Computed values

[PBEsol (partly with r2SCAN force constants) + T-matrix and Boltzmann transport] 3C-silicon carbide (space group F-43m, cubic), B interstitial defect, q = +1, without phonon-carrier scattering (remark: the same calculation in r2SCAN missed its lab check on dopants that give free carriers; the defect's scattering is probably a little low; may not be converged in the phonon mesh; from a small supercell, whose images affect the defect strongly): 300 K lattice thermal conductivity at a defect density of 1E17 cm-3 = 482 W/(m·K), lattice thermal conductivity κ_L (300 K, 1e18 defects/cm³) = 477 W/(m·K), lattice thermal conductivity κ_l (300 K, 1e19 defects/cm³) = 436 W/(m·K), lattice thermal conductivity at 300 K for a defect concentration of 1 × 10²⁰ cm⁻³ = 291 W/(m·K), phonon heat conductivity for 1 × 10²¹ defects per cubic centimeter at 300 K = 144 W/(m·K)